{"formula": "near-interface oxygen vacancy in a-Al₂O₃/a-In₃GaZn₂O₈", "case": "5.4 Å into the amorphous In3GaZn2O8 from interface 1, at a site bonded to 3 In + 1 Zn", "xc": "DFT-HSE06", "remark": "one site in one model; one charge is only metastable; the glass itself may hold the carrier; a nearby site is lower; a lower state of another sort isn't counted; a charge may be bound only by the small cell; a lower structure may be missing; this method missed its lab check", "thermodynamic charge-state transition energy (+2/+1) measured from the valence band top of amorphous In₃GaZn₂O₈ [eV]": 2.45, "(+2/+1) charge transition level below the CBM of amorphous In₃GaZn₂O₈ [eV]": -0.19, "thermodynamic charge-state transition energy (+2/+1) measured from the valence band top of amorphous Al₂O₃ [eV]": 2.32, "(+2/+1) charge transition level below the CBM of amorphous Al₂O₃ [eV]": 3.12}
{"formula": "O vacancy with 2 N in place of 2 O beside it near the interface of amorphous HfO₂ on amorphous In₃GaZn₂O₈", "case": "0.5 Å into the amorphous In3GaZn2O8 from interface 1", "xc": "DFT-HSE06", "remark": "one site in one model; one charge is only metastable; the glass itself may hold the carrier; a nearby site is lower; a lower state of another sort isn't counted; the defect moves or rebonds away from this site; includes a wider rearrangement of the stack; this method missed its lab check", "thermodynamic charge-state transition energy (+3/+2) measured from the valence band top of amorphous In₃GaZn₂O₈ [eV]": 2.60}